| Compound | Symmetry | System | Functional | Remark | Isotropic ²⁹Si hyperfine coupling a [MHz] | Axial ²⁹Si hyperfine coupling b (A∥ = a + 2b) [MHz] |
|---|---|---|---|---|---|---|
| α-quartz SiO2 | P3221 | C on O's site next to Sn on Si's site, charge -1, spin 1/2, about C1 symmetry, nucleus: Si with 3 O at 1.62 to 1.65 Å and 1 C at 1.78 Å, 1.78 Å from the atom with the most spin | PBEsol on HSE06 geometries | the isotropic part lacks core polarization | 39.0 | -2.74 |
| diamond cubic Si | Fd-3m, no. 227 | Zn(Si)–Ge(Si) pair, charge -1, spin 1/2, about Cs symmetry, nucleus: Si with 4 Si at 2.36 Å, 3.81 Å from the atom with the most spin, mean of 2 alike | PBEsol on HSE06 geometries | sensitive to the k-mesh; the isotropic part lacks core polarization | -13.7 | -4.14 |
| beta-Si3N4 | - | H(i)–B(Si) pair, charge -1, spin 1/2, about C1 symmetry, nucleus: Si with 4 N at 1.73 to 1.76 Å, 2.63 Å from the atom with the most spin | HSE06 | this charge is never the stable one; the isotropic part lacks core polarization | -2.63 | -0.41 |
| 4H-SiC | - | N(C)–F(C) pair, 4H polytype, charge -1, spin 1/2, on the hexagonal site of C and the quasi-cubic site of C, about C1 symmetry, nucleus: Si with 3 C at 1.88 to 1.96 Å and 1 F at 2.01 Å, with the most spin | PBEsol on HSE06 geometries | the isotropic part lacks core polarization | -296 | -23.5 |
| Si2N2O | Cmc2_1, no. 36 | H(i)–B(Si) pair, charge -1, spin 1/2, about C1 symmetry, nucleus: Si with 1 O at 1.63 Å and 3 N at 1.72 to 1.73 Å, 2.84 Å from the atom with the most spin | r²SCAN on HSE06 geometries | this charge is never the stable one; the isotropic part lacks core polarization | -2.21 | -0.53 |